Computed values

Sr2MnGaO5 (space group Ima2), neutral Mn vacancy, 36-atom cell by DFT-PBEsol -> density of states within about 0.4 eV of the Fermi level 0.145 states/eV per atom, spin polarisation near the Fermi level 99.07 %, net spin moment of the cell 9 μB, largest spin moment on one atom 2.750 μB
Ti₂Pd₂Au₂InAl (space group No. 115), neutral aluminum antisite on the palladium site, 32-atom cell by DFT (r2SCAN) -> density of states within about 0.4 eV of the Fermi level 0.531 states/eV per atom
Ba2YHfO6 (space group Fm-3m), neutral Y-on-Ba antisite, 40-atom cell by DFT-PBEsol -> density of states within about 0.4 eV of the Fermi level 0.698 states/eV per atom
Ti2RhPtCu2Al2 (space group P-4m2), neutral Cu vacancy (site 2 of 2), 32-atom cell by hybrid DFT (HSE06) -> density of states within about 0.4 eV of the Fermi level 0.486 states/eV per atom
InCuBi (space group No. 216) by DFT (r2SCAN) (remark: doubtful) -> density of states within about 0.4 eV of the Fermi level 0.504 states/eV per atom
TaMnPt₂ (space group No. 123) by DFT (r2SCAN) (remark: doubtful: the average over energy may be far from the value at the Fermi level itself, and can even change the other way) -> density of states within about 0.4 eV of the Fermi level 0.390 states/eV per atom, spin polarisation near the Fermi level -38.38 %
La8PtPd5 (space group I-4) by hybrid DFT (HSE06) -> density of states within about 0.4 eV of the Fermi level 0.791 states/eV per atom
La2AgBi (space group P4/mmm), Cd substituting for Ag, 1 in 8 by DFT (r2SCAN) -> density of states within about 0.4 eV of the Fermi level 0.840 states/eV per atom
La₃Pt₈Ni (space group No. 166), zirconium atom occupying a lanthanum lattice site (20-fold site), 1 in 12 by r2SCAN+SOC -> density of states within about 0.4 eV of the Fermi level 0.645 states/eV per atom
TaNbCu₃Al₃ (space group No. 99), neutral aluminum antisite on the niobium site, 32-atom cell by DFT-PBEsol -> density of states within about 0.4 eV of the Fermi level 0.484 states/eV per atom
Zr₂Ti₃NbN₆ (space group No. 156), bismuth atom occupying a zirconium lattice site (site 1 of 2), 1 in 8 by DFT-PBEsol -> density of states within about 0.4 eV of the Fermi level 0.388 states/eV per atom
YMn₂Al₂C (space group No. 123), germanium atom occupying a carbon lattice site, 1 in 4 by DFT-PBEsol -> density of states within about 0.4 eV of the Fermi level 0.543 states/eV per atom, spin polarisation near the Fermi level -11.66 %, net spin moment of the cell 6.083 μB, largest spin moment on one atom 1.370 μB
V2RhC (space group P63/mmc) by HISS -> density of states within about 0.4 eV of the Fermi level 0.501 states/eV per atom
BaHf₄S₈ (space group No. 166) by HISS -> density of states within about 0.4 eV of the Fermi level 0.284 states/eV per atom
MgPtIn (space group No. 216) by WC -> density of states within about 0.4 eV of the Fermi level 0.432 states/eV per atom
RhSn₂ (space group No. 140), niobium atom occupying a rhodium lattice site, 1 in 8 by WC -> density of states within about 0.4 eV of the Fermi level 0.428 states/eV per atom